First-principles data

Q: What does DFT-PBEsol give for La2NiZnO6 in R-3 (remark: doubtful)?
A: The hole effective mass m_h* harmonically averaged over directions is 3.196 mₑ.

Task: estimate the DFT-PBEsol result for Mg2Zn2STe3 in R3m, #160.
Answer: hole effective mass m_h* harmonically averaged over directions 0.285 mₑ

Task: estimate the rVV10 result for C4O2Se4 in P2_1/c, #14.
Answer: hole effective mass m_h* harmonically averaged over directions 2.469 mₑ

Task: estimate the DFT (LDA) result for Ca5P8 in C2/m, #12 (+2% biaxial (001) strain at constant perpendicular cell length).
Answer: hole effective mass m_h* harmonically averaged over directions 0.663 mₑ